Simulation summary

bare Cu(111), surface Cu atom (bonded to 9 Cu, and to N of the adsorbate; 0.2 Å above the adsorbate-free surface's top heavy atom) beside intact adsorbed MeNH2, coverage 1.14 per nm² / RPBE ΔSCF on r2SCAN+rVV10 geometries (remark: its lab check passed, but had no case like this) / core-level Cu 2p3/2 binding energy (from the Fermi level, calibrated to one measured line) 932.52 eV / core-level Cu 2p3/2 binding-energy shift (relative to the substrate's own line) -0.29 eV